* Co8Fe4SiGe3 (Pm-3m): OFR2 (remark: doubtful: it includes the strain energy of another functional's geometry) ΔH_mix relative to Co2FeSi (Fm-3m) and Co2FeGe (Fm-3m) 1.380 meV/atom